Formula	Symmetry	Method	Result
Hf2TaC3	I4/mmm, #139	BEEF-vdW	atomic volume 12.0 Å^3/atom
La2Rh4ZnGe3	P-4m2, #115	PBEsol	atomic volume 18.1 Å^3/atom
TaPt2	I4/mmm, #139	r2SCAN	density of states N(E) averaged over approximately E_F ± 0.2 eV 0.376 states/eV per atom; mean Fermi velocity ⟨v_F⟩ 5.543 10⁵ m/s; free-carrier plasma energy averaged over all directions 4.674 eV; Drude ħω_p (ab-plane component) 4.817 eV; unscreened plasma frequency along c 4.373 eV; mean ρ_0 × λ over crystal directions 14.34 10⁻¹⁶ Ω m²
NbTiCN	P2/m, #10	HISS	calculated band gap 0.00 eV